[DFT-HSE06] monoclinic hafnia, complex of Ca at the Hf position and S at the O position, global-minimum configuration found for each charge state (remark: not checked against measurements): relaxation volume (charge -2, Fermi level at the valence band top) = 11.4 Å³, relaxation volume (charge -2, Fermi level at the conduction band bottom) = 11.2 Å³, slope of the formation energy with tensile biaxial strain in the (001) plane (charge -2, Fermi level at the valence band top) = -493 meV/%, slope of the formation energy with tensile strain under uniaxial stress along [100] (charge -2, Fermi level at the valence band top) = -126 meV/%
[DFT-r2SCAN] 4H-SiC (P63mc), Be on Si's site next to interstitial O, in its lowest form at each charge (remark: not checked against measurements): relaxation volume (charge -2, Fermi level at the valence band top) = 7.8 Å³, relaxation volume (charge -2, Fermi level at the conduction band bottom) = 7.1 Å³, slope of the formation energy with tensile biaxial strain in the (001) plane (charge -2, Fermi level at the valence band top) = -16 meV/%, slope of the formation energy with tensile strain under uniaxial stress along [100] (charge -2, Fermi level at the valence band top, minimum over orientations) = -24 meV/%, slope of the formation energy with tensile strain under uniaxial stress along [100] (charge -2, Fermi level at the valence band top, maximum over orientations) = 28 meV/%
[DFT-r2SCAN] cubic diamond (carbon), complex of a Be substitutional and a monovacancy, global-minimum configuration found for each charge state: relaxation volume (charge -1, Fermi level at the valence band top) = 0.8 Å³, relaxation volume (charge -1, Fermi level at the conduction band bottom) = 0.0 Å³, slope of the formation energy with tensile biaxial strain in the (001) plane (charge -1, Fermi level at the valence band top, minimum over orientations) = -53 meV/%, slope of the formation energy with tensile biaxial strain in the (001) plane (charge -1, Fermi level at the valence band top, maximum over orientations) = -20 meV/%, slope of the formation energy with tensile strain under uniaxial stress along [110] (charge -1, Fermi level at the valence band top, minimum over orientations) = -139 meV/%, slope of the formation energy with tensile strain under uniaxial stress along [110] (charge -1, Fermi level at the valence band top, maximum over orientations) = 87 meV/%
[DD-r2SCAN] alpha-aluminum oxide (R-3c), complex of C at the Al position and Ca at the Al position, global-minimum configuration found for each charge state (remark: not checked against measurements): relaxation volume (charge 0) = 12.9 Å³, slope of the formation energy with tensile biaxial strain in the (001) plane (charge 0) = -337 meV/%, slope of the formation energy with tensile strain under uniaxial stress along [100] (charge 0, minimum over orientations) = -163 meV/%, slope of the formation energy with tensile strain under uniaxial stress along [100] (charge 0, maximum over orientations) = -77 meV/%
[DFT-r2SCAN] wurtzite gallium nitride (P63mc), complex of Sc at the Ga position and a missing Ga atom, global-minimum configuration found for each charge state (remark: the spin is unsure; not checked against measurements): relaxation volume (charge 0) = 7.9 Å³, slope of the formation energy with tensile biaxial strain in the (001) plane (charge 0) = -206 meV/%, slope of the formation energy with tensile strain under uniaxial stress along [100] (charge 0, minimum over orientations) = -70 meV/%, slope of the formation energy with tensile strain under uniaxial stress along [100] (charge 0, maximum over orientations) = -69 meV/%